First-principles data

r2SCAN + SOC gives monoclinic CrMnB (space group C2/m) a Cr orbital magnetic moment (spin quantization axis along [0.43 0 1]) of -0.005 μ_B, a Mn orbital magnetic moment (spin quantization axis along [0.43 0 1]) of 0.018 μ_B, a Cr orbital magnetic moment (spin quantization axis along [1 0 0.23]) of -0.007 μ_B and a Mn orbital magnetic moment (spin quantization axis along [1 0 0.23]) of 0.013 μ_B.

r2SCAN+U+rVV10 shifted to the HSE06 gap gives monoclinic Rb2Fe2Cl7 (space group C2/m) an energy at which direct absorption first reaches 10 per micrometre of 1.25 eV, a direct contribution to the absorption coefficient at 589 nm of 0.00 per μm and an ideal solar cell efficiency for a 0.5 μm thick absorber with direct absorption only of 7.5 %.

r2SCAN+rVV10 shifted to the HSE06 gap predicts that monoclinic AuO (space group C2/m) has a direct contribution to the absorption coefficient at 589 nm of 15 per μm.

DFT-r2SCAN gives monoclinic Ba2IrZn2 (space group C2/m) an electric field gradient (EFG) V_zz at iridium nuclei of 18.6 ×10²¹ V/m², an asymmetry parameter of the electric field gradient at Ir of 0.51, a size of the Ir NMR quadrupolar coupling C_Q of 366 MHz and a highest pure quadrupole resonance frequency of iridium of 191 MHz.